Formula	Space group	Case	Theory	Remark	Result
Rb₂CrF₅	No. 123	O substituting for F (O_{F}) (2-fold site), substituted fraction x = 1/20	HSEsol	-	calculated energy separation between the highest filled and lowest empty states 2.720 eV; net μ_spin per cell 1 μ_B; max. atomic spin moment ms 2.536 μ_B
Cd₂Si₂SbAs₃	No. 5	-	r²SCAN	-	directional harmonic mean hole mass ⟨1/mh*⟩⁻¹ 0.129 m0; arithmetic mean of the Voigt and Reuss shear moduli 31.80 GPa; Hill-averaged Young's modulus 81.72 GPa; enthalpy of mixing ΔH_mix from the I4̄2d end members CdSiAs₂ and CdSiSb₂ 16.22 meV per atom; Poisson's ratio from the Hill-averaged bulk and shear moduli 0.285; longitudinal acoustic velocity (polycrystalline average) 4.548 km s⁻¹
V6W5Mo	Immm	(001) surface, 6.4 Å film	GGA-PBEsol	-	N(E) within ~0.2 eV of EF 1.121 states/eV per atom
Cd₈MgSnS₂Te₄Se₄	No. 10	-	GGA-PBEsol	-	mean atomic volume 23.7 Å³/atom
Hg₄Zn₃Te₇	No. 8	Al substituting for Hg (Al_{Hg}) (site 4 of 4), substituted fraction x = 1/12	vdW-DF3-opt1	doubtful	substitution energy E_sub -0.40 eV
Ti2NbCo	-	(110) film, about 8 Å thick (on the ordered crystal's own axes)	LDA	-	N(E) within ~0.2 eV of EF 1.042 states/eV per atom
Pd₂₅Ge₉	No. 147	Si substituting for Ge (Si_{Ge}) (8-fold site), substituted fraction x = 1/9	HSE	-	N(E) within ~0.4 eV of EF 0.326 states/eV per atom
Sn₂GeSi₃N₈	No. 160	Bi substituting for Sn (Bi_{Sn}) (4-fold site), substituted fraction x = 1/4	r2SCAN+rVV10	-	net μ_spin per cell 0.952 μ_B; max. atomic spin moment ms 0.300 μ_B
HfZrMoZn	No. 216	(110) face, 9.3 Å thick layer	r²SCAN	-	average nearest-neighbour interatomic distance 2.766 Å; separation of the film's two opposite outermost atomic planes 7.019 Å; shortest interatomic distance 2.688 Å
LaScPd₂Ga₂	-	(101̄0)-oriented film, approximately 12 Å thick, with Zn on the outermost Ga sites	GGA-PBEsol	-	average nearest-neighbour interatomic distance 2.669 Å; out-of-plane distance between the outermost atoms 10.29 Å; nearest-neighbour separation between a substitutional atom and the host film 2.530 Å
tetra-auricupride (AuCu)	-	-	LDA	-	N(E) within ~0.2 eV of EF 0.304 states/eV per atom
YbMgGe	No. 62	neutral H interstitial defect (Hᵢ), vs. pure elements, 24 atoms/cell	HSE	doubtful: it includes the strain energy of another functional's geometry	defect formation enthalpy ΔHf 0.31 eV
Ca4Sb2S	I-42d	neutral H interstitial, 28-atom cell, from the pure elements	GGA-PBEsol	-	defect formation enthalpy ΔHf 0.33 eV
Y5Ge3	Fmmm	neutral Ge vacancy (9-fold site), 32-atom cell, Y-rich	HSE	doubtful: it includes the strain energy of another functional's geometry	defect formation enthalpy ΔHf 0.88 eV
La7Bi3N2	Cmmm	(100) surface, 7.7 Å film	HSE	doubtful: it includes the strain energy of another functional's geometry	surface energy γ 0.67 J/m²
tribarium silicate	No. 215	-	HSE	-	formation enthalpy -2.96 eV per atom
NbAu	Cmme	(100) surface, 5.4 Å film	GGA-PBEsol	-	N(E) within ~0.2 eV of EF 0.776 states/eV per atom
Hf₃Zr₂S₉Te	No. 8	-	rev-vdW-DF2	doubtful: it includes the strain energy of another functional's geometry	formation enthalpy -1.68 eV per atom
beta-SeO2	Pmc21	Fe substituting for Se (site 1 of 2), 25% Fe	EV93	-	net μ_spin per cell 4 μ_B; max. atomic spin moment ms 3.058 μ_B
Pb₄Cd₂S₃Se₃	No. 12	-	PET-OMat-S (machine-learned potential)	-	formation enthalpy -0.52 eV per atom
Ba₂HgSbBi	No. 36	S substituting for Sb (S_{Sb}), substituted fraction x = 1/6	r2SCAN+rVV10	-	calculated energy separation between the highest filled and lowest empty states 0.000 eV
AgCu₃Al₁₂	No. 69	Li substituting for Cu (Li_{Cu}) (next to 4 Ag and 8 Al), substituted fraction x = 1/6	HSE	-	substitution energy E_sub -0.17 eV
RbBa2TaO5	Immm	(100) surface, 4.0 Å film	GGA-PBEsol	-	electron affinity χ 1.26 eV
Hf₃NbCo₈	No. 160	neutral Hf vacancy (V_{Hf}) (next to 12 Co, 1 Hf and 3 Nb), calculated in a cell of 36 atoms	r2SCAN+rVV10	-	N(E) within ~0.4 eV of EF 0.909 states/eV per atom; spin polarization P close to the Fermi level -23.68 %; net μ_spin per cell 25.74 μ_B; max. atomic spin moment ms 1.518 μ_B